Simulation summary

Q: What does rev-vdW-DF2 give for the band of the O-H stretch of weakly hydrogen-bonded OH bonded to Si (the higher in wavenumber of 2 such; 2 modes per cell) at the reacting site before the step O-HfCl3* + N2H4 → O-HfCl2(NHNH2)* + HCl (earlier: HfCl4 binds at O-H and loses Cl as HCl) on α-cristobalite SiO2(101) with 4.9 single silanols per nm² (1.6 nm² cell)?
A: The mean length of the stretching bonds is 0.974 Å.

Q: What does PBEsol give for the band of the symmetric N-H stretch of hydrogen-bonded NH2 bonded to N (one mode per cell) at the reacting site after the step N-MoF5* + N2H4 → N-MoF4(NHNH2)* + HF (earlier: MoF6 binds at N-H and loses F as HF; one surface proton had also moved) on β-phase Si3N4 (0001) surface with areal densities of 6.0 NH2/nm² and 6.0 NH/nm² (1.5 nm² cell) (remark: the product may have lower forms)?
A: The mean length of the stretching bonds is 1.029 Å.

Q: What does r²SCAN+rVV10 give for the band of the Ge-H stretch of GeH bonded to three Si (one mode per cell) at the reacting site before the step Cl* + H* → HCl(g) (at neighbouring atoms of two dimers in one row (Si-Cl and Ge-H)) on otherwise bare Si(001)-2×1 (2.4 nm² cell)?
A: The mean length of the stretching bonds is 1.534 Å and the Cartesian force constant between the bond's two atoms (along the bond) is 15.5 eV/Å².

Q: What does rev-vdW-DF2 give for the band of the Si-O stretch of O bonded to two Hf and Si (mixed with the skeletal bend at Si bonded to three C and O; one mode per cell) at the reacting site after the step O-H* + SiMe3(NMe2) → O-SiMe3* + HNMe2 on hydroxylated monoclinic HfO2(001), with 7.6 bridging OH per nm² (1.1 nm² cell) (remark: the product may have lower forms)?
A: The mean length of the stretching bonds is 1.683 Å.